DFT results

| Compound | Case | Functional | Remark | Result |
|---|---|---|---|---|
| initially bare Si(100), with buckled dimers (p(2×2)), after adsorbing 3.4 Cl per nm² | reaction HCl(g) → Cl(surface) + 1/2 H2(g), 1.18 nm² cell | r2SCAN+rVV10 | this method missed its lab check on metals | cumulative average reaction energy up to this coverage, starting from zero -1.87 eV |
| the reaction MoCp(CO)2(NO)(g) + 2 O3(g) → Mo(s) + 3 CO2(g) + HCN(g) + 3 CO(g) + 2 H2(g) | - | rev-vdW-DF2 | this method missed its lab check, putting depositions too far uphill | E_elec(products) − E_elec(reactants) -11.54 eV; Gibbs reaction energy at 200 °C, all gases at 1 bar each -16.02 eV; Gibbs reaction energy at 300 °C, all gases at 1 bar each -16.85 eV; Gibbs reaction energy at 400 °C, all gases at 1 bar each -17.67 eV |
| gaseous CuCl(C2Me2)⁻ | doublet, anion of: (2-butyne)chlorocopper | ωB97X-D3(BJ) | - | Cu–Cl separation 2.168 Å; smallest copper–carbon internuclear separation (central atom to ligand) 1.945 Å; longest Cu–C distance from the central atom to a ligand 2.782 Å; C2Me2-Cu-Cl angle 165 degrees |
| O-decorated interface (15.6 O/nm²) between two B20 CoSi(001) crystals | stacking from bottom to top, close-packed rows parallel | PBEsol + Landauer transport | the same calculation in r2SCAN missed its lab check on sharp joins of pure metals; an idealized interface; sensitive to the cell, as the crystal has few channels; may not be converged; its magnetic state is unsure; a lower structure may exist | specific resistance, ↑ spin channel only 192 fΩ m²; specific resistance of the spin-down channel 284 fΩ m² |
| orthorhombic (oIII, Pca2_1) HfO₂ with 3.12% of its oxygen sites left vacant without charge compensation | 0% biaxially strained (001) film, modeled with a cell of Hf₃₂O₆₂ | LDA | not checked against measurements | tr(ε^S)/3 (static, relative) 21.4; static relative permittivity εr along the film normal at constant strain 21.1; direction-averaged optical permittivity 5.58; static dielectric constant for E ∥ a (long axis), clamped cell 19.5; static dielectric constant along b at fixed strain 23.7; clamped static relative permittivity along the polar axis c 21.1 |
| an isolated pair of neutral He and Cs atoms | lowest electronic state found | scalar-relativistic r2SCAN | - | highest occupied molecular orbital energy at a separation of 2.4 Å -2.18 eV; highest occupied molecular orbital energy at a separation of 2.6 Å -2.19 eV; highest occupied molecular orbital energy at a separation of 2.8 Å -2.20 eV; highest occupied molecular orbital energy at a separation of 3 Å -2.21 eV; highest occupied molecular orbital energy at a separation of 3.25 Å -2.23 eV; highest occupied molecular orbital energy at a separation of 3.5 Å -2.24 eV |
| a-SiO₂ with OH coverage of 4.1 nm⁻² | Ta atom (in Cl3Ta; bonded to 3 Cl, and to 2 O of the surface) of the adsorbed product of the step O-H* + O-TaCl4* → (O)2TaCl3* + HCl (earlier: TaCl5 binds at O-H and loses Cl as HCl), adsorption density 0.69 nm⁻² | r2SCAN ΔSCF on r2SCAN+rVV10 geometries | not checked against measurements; one small patch, and a learned potential made the glass; the surface is metastable, as it has a lower form; the product may have lower forms; less sure for a transition metal in a compound | ΔBE(Ta 4f7/2) vs. gas-phase TaCl₅ (reference Ta bonded to 5 Cl) -0.60 eV; initial-state term of ΔEB(Ta 4f7/2) relative to Ta attached to 5 Cl in TaCl₅ gas -0.14 eV; Ta 4f7/2 BE shift due to final-state effects, referenced to Ta with 5 bonded Cl neighbors in TaCl₅ vapor -0.46 eV |
| non-crystalline In-Ga oxide of metal composition In:Ga = 3:1 | O atom (neighbours In at 2.02 Å (which has 4 O), In at 2.10 Å (6 O), In at 2.12 Å (4 O); 3.11 Å from the defect) at an O vacancy (charge +1; the missing O was bonded to 3 In and 1 Ga; nearest metals In at 2.1 Å, In at 2.1 Å, Ga at 2.4 Å, In at 2.6 Å and In at 3.6 Å) | r2SCAN | not checked against measurements; a learned potential made the glass; it may ionize in a larger cell; this form is never the stable one in HSE06 | isotropic component of the ¹⁷O hyperfine tensor -44.2 MHz; smallest-magnitude principal value of the ¹⁷O hyperfine tensor -37.1 MHz; ¹⁷O hyperfine principal value (intermediate in magnitude) -37.3 MHz; largest-magnitude principal component of the oxygen-17 hyperfine interaction -58.2 MHz |
| a-Ga₂O₃ | Ga atom (with a share of the trapped electrons; neighbours O at 1.87, 2.00, 2.02 and 2.16 Å; nearest metal Ga at 2.40 Å; 3.44 Å from the defect) at interstitial H (charge -1; as a hydroxyl; nearest metals Ga at 2.5 Å, Ga at 2.5 Å, Ga at 2.6 Å, Ga at 2.7 Å and Ga at 2.7 Å) | r2SCAN | not checked against measurements; a learned potential made the glass; metals trap two of the electrons, and in HSE06 such forms are almost never as stable as charge +1; includes a lasting rearrangement of the glass; without the cell's charged background, about 0.2 eV higher per unit of positive charge; with the core hole its sign may differ | initial-state Ga 1s core-level binding energy shift relative to the Ga average in the defect-free film -0.14 eV; initial-state Ga 1s core-level binding energy shift relative to the same atom in the defect-free structure -0.02 eV |
| MeOH adsorbed on bare monoclinic HfO2(-111) | coverage 0.76 per nm², intact | RPA@PBEsol//r2SCAN+rVV10 | not checked against measurements | ΔE_ads (negative means binding) -1.34 eV |
| Si(nPr)(OMe)3 adsorbed on hydroxylated anatase TiO2(001), with 4.7 terminal OH per nm² | intact molecule, surface coverage 0.78 nm^-2 | r2SCAN+rVV10 | the real surface's reconstruction is left out | shortest O_ads–Ti_surf bond distance 2.04 Å; shortest Si_ads–O_surf bond distance 1.71 Å; minimum H-bond length, surface O-H···O (H···acceptor distance) 2.06 Å; largest-magnitude change in Si-O bond length on adsorption (signed) 0.186 Å; largest-magnitude change in Si-C bond length on adsorption (signed) 0.020 Å; largest-magnitude change in C-O bond length on adsorption (signed) 0.011 Å |
| the gas-phase dissociative ionization e⁻ + POF3 → POF2⁺ + F + 2 e⁻ | - | ωB97M-V//ωB97X-D3(BJ) | not checked against measurements | thermodynamic energy threshold E_thr at 0 K 16.04 eV |